Calculated properties

ωB97M-V/SMD//B3LYP-D4 with 12 explicit outer waters run on the aqueous equilibrium [Ga(H2O)6]³⁺ + CHO2⁻ ⇌ [Ga(CHO2)(H2O)5]²⁺ + H2O, ligand, in any protonation state: formate (remark: this method missed its lab check; the method's mean absolute error on like measurements is 1.8 log units) finished: log₁₀ K_bind (25 °C) = 1.9, standard molar Gibbs energy of reaction at 25 °C = -10.9 kJ/mol
r²SCAN-D4/SMD//B3LYP-D4 with 12 explicit outer waters run on [Ga(H2O)6]^3+ + C3H2O4^2- = [Ga(C3H2O4)(H2O)4]^+ + 2 H2O (aqueous), ligand, in any protonation state: malonate (remark: the same calculation in ωB97M-V/SMD missed its lab check; the method's mean absolute error on like measurements is 1.9 log units) finished: log₁₀ K_bind (25 °C) = 11.6
PBE0-D3(BJ)/SMD//B3LYP-D4 with no outer waters run on displacement of one H2O from [Co(H2O)6]²⁺(aq) by C2H2N3⁻(aq) to form [Co(C2H2N3)(H2O)5]⁺(aq), ligand, in any protonation state: 1,2,3-triazole (remark: the same calculation in ωB97M-V/SMD missed its lab check; the method's mean absolute error on like measurements is 8.8 log units) finished: log₁₀ K_bind (25 °C) = 10.1
PBE0-D3(BJ)/SMD//B3LYP-D4 with no outer waters run on solution-phase equilibrium C6H4O2²⁻ + [Fe(H2O)6]²⁺ ⇌ [Fe(C6H4O2)(H2O)4]⁰ + 2 H2O (solvent: water), ligand, in any protonation state: catecholate (remark: the same calculation in ωB97M-V/SMD missed its lab check; the method's mean absolute error on like measurements is 8.8 log units) finished: log₁₀ K_bind (25 °C) = 24.0
ωB97M-V/C-PCM//B3LYP-D4 with no outer waters run on the aqueous equilibrium [Cu(H2O)4]⁺ + C2H3N4⁻ ⇌ [Cu(C2H4N4)(OH)] + 3 H2O, ligand, in any protonation state: 3-amino-1,2,4-triazole (remark: the same calculation in ωB97M-V/SMD missed its lab check) finished: log₁₀ K_bind (25 °C) = 14.7
r²SCAN-D4/SMD//B3LYP-D4 with 12 explicit outer waters run on F⁻ coordination to aqueous [PbF2(H2O)] forming [PbF3]⁻ with loss of H2O (remark: the same calculation in ωB97M-V/SMD missed its lab check; the method's mean absolute error on like measurements is 1.9 log units) finished: log₁₀ K_bind (25 °C) = 0.5
ωB97M-V/C-PCM//B3LYP-D4 with no outer waters run on the aqueous equilibrium [Au(H2O)2]⁺ + C3H3N2⁻ ⇌ [Au(C3H4N2)(OH)] + H2O, ligand, in any protonation state: imidazole (remark: the same calculation in ωB97M-V/SMD missed its lab check) finished: log₁₀ K_bind (25 °C) = 31.6
ωB97M-V/SMD//B3LYP-D4 with no outer waters run on ligand substitution in water ([Cu(H2O)4]⁺ + CH4N2S ⇄ [Cu(CH4N2S)(H2O)3]⁺ + H2O), ligand, in any protonation state: thiourea (remark: this method missed its lab check; the method's mean absolute error on like measurements is 8.1 log units) finished: log₁₀ K_bind (25 °C) = 7.5, standard molar Gibbs energy of reaction at 25 °C = -43.0 kJ/mol
PBE0-D3(BJ)/SMD//B3LYP-D4 with 12 explicit outer waters run on [Ga(H2O)6]³⁺(aq) + C2H3O3⁻(aq) ⇌ [Ga(C2H3O3)(H2O)4]²⁺(aq) + 2 H2O, ligand, in any protonation state: glycolate (remark: the same calculation in ωB97M-V/SMD missed its lab check; the method's mean absolute error on like measurements is 2.2 log units) finished: log₁₀ K_bind (25 °C) = 9.2
ωB97M-V/SMD//B3LYP-D4 with no outer waters run on the aqueous equilibrium [Cu(H2O)4]⁺ + C10H12N2O8⁴⁻ ⇌ [Cu(C10H12N2O8)(H2O)]³⁻ + 3 H2O, ligand, in any protonation state: ethylenediaminetetraacetate (remark: this method missed its lab check; the method's mean absolute error on like measurements is 8.1 log units) finished: log₁₀ K_bind (25 °C) = 22.7, standard molar Gibbs energy of reaction at 25 °C = -129.7 kJ/mol
r²SCAN-D4/SMD//B3LYP-D4 with no outer waters run on the aqueous equilibrium [Ni(H2O)6]²⁺ + S2O3²⁻ ⇌ [Ni(S2O3)(H2O)5] + H2O, ligand, in any protonation state: thiosulfate (remark: the same calculation in ωB97M-V/SMD missed its lab check; the method's mean absolute error on like measurements is 8.8 log units) finished: log₁₀ K_bind (25 °C) = 14.0
DLPNO-CCSD(T)/CBS//B3LYP-D4 plus ωB97M-V/SMD solvation with no outer waters run on reaction of [Ir(NH3)2(H2O)4]³⁺ with NH3 in water to yield [Ir(NH3)3(H2O)3]³⁺ and H2O (remark: the same calculation in ωB97M-V/SMD missed its lab check; the method's mean absolute error on like measurements is 9.5 log units) finished: log₁₀ K_bind (25 °C) = 14.6
PBE0-D3(BJ)/SMD//B3LYP-D4 with no outer waters run on F⁻ coordination to aqueous [MoF6(H2O)] forming [MoF7]⁻ with loss of H2O (remark: the same calculation in ωB97M-V/SMD missed its lab check; the method's mean absolute error on like measurements is 8.8 log units) finished: log₁₀ K_bind (25 °C) = 23.3
ωB97M-V/SMD//B3LYP-D4 with 12 explicit outer waters plus a DLPNO-CCSD(T) correction found without them run on displacement of one H2O from [Zn(H2O)6]²⁺(aq) by CHN4⁻(aq) to form [Zn(CHN4)(H2O)5]⁺(aq), ligand, in any protonation state: tetrazolate (remark: the same calculation in ωB97M-V/SMD missed its lab check; the method's mean absolute error on like measurements is 2.3 log units) finished: log₁₀ K_bind (25 °C) = 5.0
ωB97M-V/SMD//B3LYP-D4 with 12 explicit outer waters run on the aqueous equilibrium [Co(H2O)6]²⁺ + C5H8NO2⁻ ⇌ [Co(C5H8NO2)(H2O)4]⁺ + 2 H2O, ligand, in any protonation state: L-prolinate (remark: this method missed its lab check; the method's mean absolute error on like measurements is 1.8 log units) finished: log₁₀ K_bind (25 °C) = 9.2, standard molar Gibbs energy of reaction at 25 °C = -52.4 kJ/mol
PBE0-D3(BJ)/SMD//B3LYP-D4 with no outer waters run on [Ru(H2O)6]3+ + C6H15NO3 = [Ru(C6H15NO3)(H2O)3]3+ + 3 H2O (aqueous), ligand, in any protonation state: triethanolamine (remark: the same calculation in ωB97M-V/SMD missed its lab check; the method's mean absolute error on like measurements is 8.8 log units) finished: log₁₀ K_bind (25 °C) = 20.7
r²SCAN-D4/SMD//B3LYP-D4 with 12 explicit outer waters run on reaction of [Bi(H2O)8]³⁺ with C2H3N3 in water to yield [Bi(C2H3N3)(H2O)7]³⁺ and H2O, ligand, in any protonation state: 1,2,4-triazole (remark: the same calculation in ωB97M-V/SMD missed its lab check; the method's mean absolute error on like measurements is 1.9 log units) finished: log₁₀ K_bind (25 °C) = 0.7
ωB97M-V/C-PCM//B3LYP-D4 with no outer waters run on displacement of one H2O from [Cu(H2O)6]²⁺(aq) by H2NSO3⁻(aq) to form [Cu(H2NSO3)(H2O)5]⁺(aq), ligand, in any protonation state: sulfamate (remark: the same calculation in ωB97M-V/SMD missed its lab check) finished: log₁₀ K_bind (25 °C) = 6.5
PBE0-D3(BJ)/SMD//B3LYP-D4 with 12 explicit outer waters run on F⁻ coordination to aqueous [GaF3(H2O)3] forming [GaF4(H2O)2]⁻ with loss of H2O (remark: the same calculation in ωB97M-V/SMD missed its lab check; the method's mean absolute error on like measurements is 2.2 log units) finished: log₁₀ K_bind (25 °C) = 1.9
r²SCAN-D4/SMD//B3LYP-D4 with 12 explicit outer waters run on Cl⁻ coordination to aqueous [AuCl(H2O)3]²⁺ forming [AuCl2(H2O)2]⁺ and releasing H2O (remark: the same calculation in ωB97M-V/SMD missed its lab check; the method's mean absolute error on like measurements is 1.9 log units) finished: log₁₀ K_bind (25 °C) = 5.6
ωB97M-V/SMD//B3LYP-D4 with 12 explicit outer waters run on displacement of one H2O from [Ni(H2O)6]²⁺(aq) by H2NSO3⁻(aq) to form [Ni(H2NSO3)(H2O)5]⁺(aq), ligand, in any protonation state: sulfamate (remark: this method missed its lab check; the method's mean absolute error on like measurements is 1.8 log units) finished: log₁₀ K_bind (25 °C) = 2.6, standard molar Gibbs energy of reaction at 25 °C = -14.9 kJ/mol
LC-ωPBE-D3(BJ)/SMD//B3LYP-D4 with no outer waters run on the aqueous equilibrium [Pb(H2O)6]²⁺ + C2H2N3⁻ ⇌ [Pb(C2H2N3)(H2O)3]⁺ + 3 H2O, ligand, in any protonation state: 1,2,4-triazole (remark: the same calculation in ωB97M-V/SMD missed its lab check; the method's mean absolute error on like measurements is 8.8 log units) finished: log₁₀ K_bind (25 °C) = 11.6
r²SCAN-D4/SMD//B3LYP-D4 with no outer waters run on the aqueous equilibrium [Co(H2O)6]²⁺ + CH3S⁻ ⇌ [Co(CH3S)(H2O)5]⁺ + H2O, ligand, in any protonation state: methanethiolate (remark: the same calculation in ωB97M-V/SMD missed its lab check; the method's mean absolute error on like measurements is 8.8 log units) finished: log₁₀ K_bind (25 °C) = 16.7
PBE0-D3(BJ)/SMD//B3LYP-D4 with 12 explicit outer waters run on the aqueous equilibrium [Cd(H2O)7]²⁺ + C6H5O7³⁻ ⇌ [Cd(C6H5O7)(H2O)5]⁻ + 2 H2O, ligand, in any protonation state: citrate (remark: the same calculation in ωB97M-V/SMD missed its lab check; the method's mean absolute error on like measurements is 2.2 log units) finished: log₁₀ K_bind (25 °C) = 10.9
PBE0-D3(BJ)/SMD//B3LYP-D4 with no outer waters run on reaction [Mn(H2O)6]²⁺ + NH2OH ⇌ [Mn(NH2OH)(H2O)5]²⁺ + H2O in aqueous solution, ligand, in any protonation state: hydroxylamine (remark: the same calculation in ωB97M-V/SMD missed its lab check; the method's mean absolute error on like measurements is 8.8 log units) finished: log₁₀ K_bind (25 °C) = 1.1
PBE0-D3(BJ)/SMD//B3LYP-D4 with 12 explicit outer waters run on the aqueous equilibrium [Cu(H2O)4]⁺ + NO2⁻ ⇌ [Cu(NO2)(H2O)3] + H2O, ligand, in any protonation state: nitrite (remark: the same calculation in ωB97M-V/SMD missed its lab check; the method's mean absolute error on like measurements is 2.2 log units) finished: log₁₀ K_bind (25 °C) = 4.4
ωB97M-V/SMD//B3LYP-D4 with 12 explicit outer waters plus a DLPNO-CCSD(T) correction found without them run on reaction of [In(H2O)6]³⁺ with CH4N2S in water to yield [In(CH4N2S)(H2O)5]³⁺ and H2O, ligand, in any protonation state: thiourea (remark: the same calculation in ωB97M-V/SMD missed its lab check; the method's mean absolute error on like measurements is 2.3 log units; a structure keeps a stray imaginary mode) finished: log₁₀ K_bind (25 °C) = 1.0
r²SCAN-D4/SMD//B3LYP-D4 with 12 explicit outer waters run on [Al(H2O)6]³⁺(aq) + C2H6O7P2²⁻(aq) ⇌ [Al(C2H6O7P2)(H2O)5]⁺(aq) + H2O, ligand, in any protonation state: 1-hydroxyethane-1,1-diphosphonate (remark: the same calculation in ωB97M-V/SMD missed its lab check; the method's mean absolute error on like measurements is 1.9 log units) finished: log₁₀ K_bind (25 °C) = 7.9
ωB97M-V/SMD//B3LYP-D4 with 12 explicit outer waters run on the aqueous equilibrium [GaF2(H2O)4]⁺ + F⁻ ⇌ [GaF3(H2O)3] + H2O (remark: this method missed its lab check; the method's mean absolute error on like measurements is 1.8 log units) finished: log₁₀ K_bind (25 °C) = 3.6, standard molar Gibbs energy of reaction at 25 °C = -20.4 kJ/mol
LC-ωPBE-D3(BJ)/SMD//B3LYP-D4 with no outer waters run on [Al(H2O)6]³⁺(aq) + C2H4NO2⁻(aq) ⇌ [Al(C2H4NO2)(H2O)4]²⁺(aq) + 2 H2O, ligand, in any protonation state: acetohydroxamate (remark: the same calculation in ωB97M-V/SMD missed its lab check; the method's mean absolute error on like measurements is 8.8 log units) finished: log₁₀ K_bind (25 °C) = 26.6
PBE0-D3(BJ)/SMD//B3LYP-D4 with no outer waters run on reaction of [Co(H2O)6]³⁺ with NH3 in water to yield [Co(NH3)(H2O)5]³⁺ and H2O (remark: the same calculation in ωB97M-V/SMD missed its lab check; the method's mean absolute error on like measurements is 8.8 log units) finished: log₁₀ K_bind (25 °C) = 12.9
ωB97M-V/SMD//B3LYP-D4 with 12 explicit outer waters plus a DLPNO-CCSD(T) correction found without them run on the aqueous equilibrium [Cd(H2O)7]²⁺ + C6H4O2²⁻ ⇌ [Cd(C6H4O2)(H2O)3] + 4 H2O, ligand, in any protonation state: catecholate (remark: the same calculation in ωB97M-V/SMD missed its lab check; the method's mean absolute error on like measurements is 2.3 log units) finished: log₁₀ K_bind (25 °C) = 13.0